[r2SCAN+U] monoclinic YCuF₅ [C2/c]: Bader volume averaged over Y sites = 12.1 Å³, Bader volume averaged over Cu sites = 9.4 Å³, Bader volume averaged over F sites = 15.6 Å³
[HSE06] trigonal CuIrTeO₆ [P-31c]: computed band gap = 0.29 eV
[r²SCAN] orthorhombic MnNp₃S₆ [Cmc2₁]: computed band gap = 0.34 eV
[r²SCAN] orthorhombic Ca₃BCNCl₂ [Pnma]: electron band mass = 0.70 m_0
[r²SCAN] tetragonal Ca₂Cu₃GaAl₄ [P-4m2]: calcium 3d density of states at the Fermi energy per eV per calcium atom = 0.42, copper 3d density of states at the Fermi energy per eV per copper atom = 0.098, gallium 4s density of states at the Fermi energy per eV per gallium atom = 0.037, gallium 4p density of states at the Fermi energy per eV per gallium atom = 0.27, aluminum 3p density of states at the Fermi energy per eV per aluminum atom = 0.46
[r2SCAN+U+rVV10] cubic Cs₂PbNiCl₆ [Fm-3m]: average volume per atom = 28.8 Å³/atom
[r2SCAN+rVV10] tetragonal Ba₄SbAs₂ [I-42d]: Sb quadrupolar coupling magnitude = 19.7 MHz, highest NQR transition frequency for Sb = 5.91 MHz, electric field gradient Vzz at As = -3.36 ×10²¹ V/m², ηQ(As) = 0.21, As quadrupolar coupling magnitude = 25.3 MHz, highest NQR transition frequency for As = 12.7 MHz
[r²SCAN] Sc2Ti2CBi2 [I4/mmm]: nearest-neighbour Ti–C distance = 2.16 Å, nearest-neighbour Sc–C distance = 2.25 Å, nearest-neighbour Sc–Bi distance = 3.05 Å